Calculations on P63mc ZnS(0001)A [4H polytype] on P-421m BaTe3(100) with r²SCAN+rVV10 with HSE06 band edges yield a valence band step from the substrate to the film of -0.736 eV and a conduction band step from the substrate to the film of 1.32 eV.
With r2SCAN, we obtain for nickel monosilicide in contact with boron arsenide (001) an energy per unit interface area of 1.33 J/m2.